RPBE on r²SCAN geometries run on cubic OsAl (space group Pm-3m), Li diffusing by the vacancy mechanism, substitutional on the Al site, paired with V_Al (remark: not checked against measurements; a lower, disordered structure isn't counted; in the lowest pair an atom of Os has filled the Al vacancy and left its own site empty) finished: Eb(solute–vacancy), with Eb > 0 for attraction = 0.31 eV
r²SCAN run on additional rhodium atom in the amorphous SrTiO3 matrix, in charge state +1, mean value across supercells (remark: not checked against measurements; a learned potential made the glass) finished: diffusion barrier for 10 Å of travel starting at the global-minimum site = 2.56 eV
r²SCAN ΔSCF run on a-InZnO (In:Zn = 2:1), In atom (neighbours O at 2.05, 2.05, 2.13, 2.13 and 2.48 Å; nearest metal Zn at 3.21 Å; 3.12 Å from the defect) at interstitial H (charge +1; as a hydroxyl; nearest metals Zn at 2.3 Å, Zn at 2.4 Å, In at 2.7 Å, Zn at 2.9 Å and In at 2.9 Å) (remark: not checked against measurements; a learned potential made the glass; without the cell's charged background, about 0.2 eV higher per unit of positive charge) finished: core-electron binding energy shift ΔCEBE of In 3d from the In mean in the defect-free film = 0.06 eV
ωB97M-V//ωB97X-D3(BJ) run on protolytic ligand exchange Al(CH3CH(CH3)O)(CH3)(OH) + H2O → Al(CH3CH(CH3)O)(OH)2 + CH4 in the gas phase finished: 298 K reaction enthalpy = -129.8 kJ mol⁻¹, molar Gibbs energy change on reaction at 100 °C and a pressure of 1 bar = -121.5 kJ mol⁻¹, molar Gibbs energy change on reaction at 200 °C and a pressure of 1 bar = -119.5 kJ mol⁻¹, molar Gibbs energy change on reaction at 300 °C and a pressure of 1 bar = -117.5 kJ mol⁻¹, molar Gibbs energy change on reaction at 400 °C and a pressure of 1 bar = -115.4 kJ mol⁻¹
r²SCAN on r²SCAN+rVV10 geometries run on bare anatase TiO2(101), surface Ti atom (bonded to 5 O, and to S of the adsorbate; 0.7 Å below the adsorbate-free surface's top heavy atom) beside intact adsorbed EtSH, coverage 0.86 per nm² finished: ground-state partial charge on Ti from Bader analysis = 2.26 e, Bader atomic charge q(Ti) in the core-hole final state, hole charge counted = 2.05 e
r²SCAN run on amorphous 1:3:6 indium-gallium-zinc oxide, Ga atom (neighbours O at 1.80, 1.80 and 1.81 Å; H at 1.67 Å; nearest metal Ga at 3.05 Å; 1.67 Å from the defect) at an O vacancy holding two H (charge 0; as two H on metals; the missing O was bonded to 2 Ga and 1 Zn; nearest metals Ga at 1.8 Å, Ga at 1.9 Å, Zn at 2.5 Å, Ga at 2.6 Å and Zn at 3.2 Å) (remark: such values missed their lab check; a learned potential made the glass) finished: ⁷¹Ga quadrupolar coupling constant C_Q = 15.8 MHz, EFG tensor asymmetry = 0.48
HSE06 run on zinc blende gallium(III) arsenide, substitutional Si on the As site adjacent to substitutional Si on the As site, charge -1, spin 1/2, about C2v symmetry, nucleus: Si with 4 Ga at 2.38 to 2.44 Å, part of the defect and with the most spin, mean of 2 alike (remark: probably depends on the cell's size; the isotropic part lacks core polarization) finished: ²⁹Si A-tensor principal component of least magnitude = 11.3 MHz, intermediate-magnitude principal value of the ²⁹Si hyperfine tensor = 12.6 MHz, largest-magnitude principal value of the ²⁹Si hyperfine tensor = -50.1 MHz
r²SCAN+rVV10 on rev-vdW-DF2 geometries run on bare Ni(111), ordered monolayer of the thiol C12H10S (R-SH → RS* + ½ H2, R = biphenyl-4-yl), 3.85 molecules per nm², 2 per cell (remark: not checked against measurements; uncertain by about 0.2 μB) finished: coating-induced spin moment change of the ferromagnetic slab = -0.3 μB per molecule
r²SCAN run on InAlP2 (P-4m2) with 6.25% of the P sites occupied by Te (1.4×10²¹ cm⁻³), atomically ordered alloy, neutral dopants on a regular lattice, r2SCAN cell of the dopant-free crystal, SOC off (remark: not checked against measurements) finished: EF − EC (rigid-band approximation, undoped host at the same electron concentration) = 0.377 eV, Fermi-level DOS of the undoped crystal in the rigid-band approximation (RBA) at the same electron density n = 7.2e+21 per eV per cm³
rev-vdW-DF2 run on substitutional Hf impurity at a lattice site 5.2 Å beneath the (111) surface of Mo (remark: this method missed its lab check on pure metals) finished: formation energy of substitutional Hf on the Mo site (referenced to the elemental solids) = -0.16 eV
HSE06 (relaxed in HSE06) run on amorphous gallium zinc oxide (5:1 Ga:Zn) with one O replaced by Cl (remark: a learned potential made the glass; not checked against measurements; the sites that gave a value needn't be typical) finished: width (standard deviation) of the distribution over sites of V_O filling energies (from half a molecule of Cl2, charge going from +2 to +1, EF = E_CBM) = 0.71 eV
HSE06 on r²SCAN geometries run on hexagonal gallium(III) nitride (space group P63mc), Ge substituting for Ga at an a-type threading edge dislocation (TED), Burgers vector 1/3⟨11-20⟩, line along [0001], glide plane (1-100), core structure: 8 ring, one defect per 10.4 Å of line (remark: the same calculation in r2SCAN missed its lab check in Si; the clean core has a lower form, which was corrected for) finished: segregation energy to the dislocation for charge state +1, sign chosen so that positive means attraction = 0.53 eV
rev-vdW-DF2//r²SCAN+rVV10 run on hydroxylated bixbyite In2O3(111), with 3.4 bridging OH per nm², etch step *In + *OH + HF(g) + NH3(g) → *In-F + H2O(g) + NH3(g) (HF turning OH into H2O, with NH3 as the proton's relay), 1.78 nm² cell (remark: not checked against measurements) finished: pre-reaction coadsorption energy of the two molecules (negative values indicate binding) = -1.82 eV, overall reaction energy (isolated reactants to isolated products) = 0.08 eV, reaction energy from separated reactants to separated products at the most favorable site found = -0.37 eV, reaction energy from separated reactants to adsorbed products = -1.60 eV
rev-vdW-DF2 run on clean aluminum (111) surface, ordered monolayer of the alkyne C12H5F17 (R-C≡CH → RCC* + ½ H2, R = 1H,1H,2H,2H-perfluorodecyl), 2.42 × 10¹⁴ molecules/cm², 1 per cell (remark: this kind of calculation missed its lab check; such tilts were far too large) finished: tilt angle of the tails relative to the surface normal = 56 deg
HSE06 run on tetragonal strontium titanium oxide (space group I4/mcm), H interstitial adjacent to substitutional Al on the Ti site, charge +1, spin 1/2, about C1 symmetry, nucleus: Sr with 1 H at 2.44 Å and 11 O at 2.54 to 2.87 Å, 2.85 Å from the atom with the most spin (remark: some of the distortion may be the host's own) finished: atomic spin population (Voronoi partitioning) = -0.005 electrons, s-projected spin magnetization within the atom's PAW sphere = -0.003 electrons, p-orbital spin population in the atom's PAW sphere = -0.001 electrons, d-orbital spin population in the atom's PAW sphere = -0.003 electrons
PBEsol run on ZrO2 in the antipolar Pbca structure, dual-substituted on the cation sublattice with 6.25% Sc and 3.12% Mo, 0 GPa, Zr29Sc2MoO64 quasirandom supercell, single configuration (remark: not checked against measurements) finished: calculated band gap (counting any defect levels) = 1.98 eV